Computed values

formula	space group	system	theory	remark	result
scandium aluminate perovskite	Pnma, orthorhombic	-	DFT-r2SCAN	-	heat of formation -3.58 eV per atom
Y2IrNi3	R-3m	-	PBEsol+DMFT	-	maximum dynamically screened moment of a d shell in the paramagnetic state 0.101 μ_B; largest instantaneous d-shell magnetic moment 1.034 μ_B; mass enhancement m*/m 1.327
PbB₂SnO₆	R3̄, rhombohedral	uniaxial strain ∥ [0001]: +3%	DFT-r2SCAN	-	strain energy per atom 2.543 meV per atom; uniaxial stress (+ tensile, − compressive) 2.284 GPa
Mg₄SnTe₅	Immm, orthorhombic	-	PBEsol+D3(BJ)	doubtful: it includes the strain energy of another functional's geometry	heat of formation -0.69 eV per atom